Computed values

When the reaction O-H* + Hf(NMe2)4 → O-Hf(NMe2)3* + HNMe2 (Hf(NMe2)4 = tetrakis(dimethylamido)hafnium) at a full inhibitor layer of imidazole (bound by imidazole + OH* → C3H3N2* + H2O; 3.3 per nm²), less one molecule per cell, on amorphous HfO₂ with 6.7 OH per 100 Å² of surface (1.19 nm² cell, gas at 10 Pa) is calculated with transition-state theory on r2SCAN+rVV10 (remark: not checked against measurements; from a constrained structure, not a true saddle; one patch of a glass that a learned potential made; with estimated vibrations), the log10 of the net rate per site in s⁻¹ at 150 °C, for this reaction in the absence of competing ones is 4.1, the log10 of the net rate per site in s⁻¹ at 250 °C, for this reaction in the absence of competing ones is 4.1 and the log10 of the net rate per site in s⁻¹ at 350 °C, for this reaction in the absence of competing ones is 3.6.
When MoO2Cl2 adsorbed on a full inhibitor layer of octylphosphonic acid (bound by OctPO3H2 + OH* → PC8H18O3* + H2O; 4.1 per nm²), less one molecule per cell, on amorphous SiO2 with 4.1 OH per nm² (1.45 nm² cell) is calculated with optB88-vdW//r2SCAN+rVV10 (remark: not checked against measurements; one patch of a glass that a learned potential made; the reference layer relaxed to a lower form; the slab has a lower form), the non-dissociative adsorption energy (negative if bound) is -0.52 eV.
We ran transition-state theory on optB88-vdW//r2SCAN+rVV10 on bis(hexafluoroacetylacetonato)copper adsorbed on a full inhibitor layer of aniline (bound by aniline → C6H6N* + ½ H2; 5.4 per nm²), less one molecule per cell, on bare Cu(111) (1.48 nm² cell, gas at 10 Pa) (remark: not checked against measurements; crowded by its periodic images; with estimated vibrations) and found that its log10(θ) at adsorption-desorption equilibrium for the intact molecule, 250 °C, reactions ignored is -2.7.
We ran transition-state theory on rev-vdW-DF2//r2SCAN+rVV10 on the reaction [C3H4F3S]* + MoCl5 → Cl* + [C3H4F3S]MoCl4 at a full inhibitor layer of CF3C2H4SH (bound by CF3C2H4SH → C3H4SF3* + ½ H2; 5.6 per nm²), less one molecule per cell, on bare TiN(100) (1.78 nm² cell, gas at 10 Pa) (remark: not checked against measurements; from a constrained structure, not a true saddle; the top may be a constrained point on the way into the layer; with estimated vibrations) and found that its log10 of the probability of reaction per gas-surface collision at 400 °C is -14.9.
We ran transition-state theory on optB88-vdW//r2SCAN+rVV10 on the reaction AlMe2(OiPr) → AlC4H10O* + CH3* (AlMe2(OiPr) = isopropoxodimethylaluminium) at a full inhibitor layer of butanethiol (bound by BuSH → C4H9S* + ½ H2; 6.1 per nm²) on clean (110) surface of tungsten (1.48 nm² cell, gas at 10 Pa) (remark: not checked against measurements; from a constrained structure, not a true saddle; the inhibitors move aside, over an unknown barrier; the top may be a constrained point on the way into the layer; with estimated vibrations) and found that its Ea(from adsorbed state, 250 °C) in the Arrhenius rate law is 3.82 eV, its decadic logarithm of the rate coefficient in s⁻¹ for reaction out of the adsorbed state at 250 °C is -26.0 and its log10 of the probability of reaction per gas-surface collision at 250 °C is -39.8.
We ran r2SCAN+rVV10 on the reaction MoO2Cl2 → MoO2Cl2* (between the inhibitors) at a full inhibitor layer of pyridine (bound by pyridine → C5H4N* + ½ H2; 4.6 per nm²) on clean (110) surface of molybdenum (1.54 nm² cell) (remark: not checked against measurements; the inhibitors move aside, over an unknown barrier) and found that its adsorbed-product state energy with respect to the isolated reactants is -3.35 eV.
We ran RPBE//r2SCAN+rVV10 on the reaction Hf(NEtMe)4 → Hf(NEtMe)3* + NEtMe* (Hf(NEtMe)4 = tetrakis(ethylmethylamido)hafnium) on H-covered Ru(0001) (1 ML, fcc sites) (1.01 nm² cell) (remark: r2SCAN+rVV10 missed its lab check on barriers; a lower path may exist; crowded by its periodic images) and found that its activation energy from the adsorbed state is 2.53 eV and its apparent activation energy relative to the separated reactants is 3.43 eV.
We ran transition-state theory on ωB97M-V//r2SCAN+rVV10 on the reaction MoO2Br* + H2 → MoHOBr(OH)* on a-Ta₂O₅ (4.7 OH/nm²) bearing O-MoO₂Br* from O-H* + MoO₂Br₂ → O-MoO₂Br* + HBr (1.27 nm² cell, gas at 10 Pa) (remark: not checked against measurements; one patch of a glass that a learned potential made; the precursor's own reaction is doubtful; the product can fall back, so it assumes a further step that takes 1 s; the reference surface relaxed to a lower form; the slab has a lower form; with estimated vibrations) and found that its log10 of the net rate per site in s⁻¹ at 150 °C, for this reaction in the absence of competing ones is -17.2, its log10 of the net rate per site in s⁻¹ at 250 °C, for this reaction in the absence of competing ones is -15.9, its log10 of the net rate per site in s⁻¹ at 350 °C, for this reaction in the absence of competing ones is -15.2 and its log10 of the net rate per site in s⁻¹ at 450 °C, for this reaction in the absence of competing ones is -14.8.
We ran transition-state theory on HSE06-D3(BJ)//r2SCAN+rVV10 on the reaction Ru(PhEt)(Et-chd) → Ru(PhEt)* + Et-chd (Ru(PhEt)(Et-chd) = (1-ethyl-1,4-cyclohexadiene)(ethylbenzene)ruthenium) on H-terminated 4H-SiC(0001) (one H per surface Si atom) (0.98 nm² cell, gas at 10 Pa) (remark: not checked against measurements; on the hexagonally stacked one of this polytype's two terraces) and found that its Ea,des of the gaseous product at 250 °C (Arrhenius) is 0.46 eV and its decadic logarithm of the rate constant for release of the gaseous product from the surface in s⁻¹ at 250 °C is 12.2.